Computed values

| Compound | Space group | Method | E_f [eV per atom] |
|---|---|---|---|
| FePt2Ni | I4/mmm | PBEsol | -0.19 |
| CdAu5P | P4/mmm | r2SCAN | 0.03 |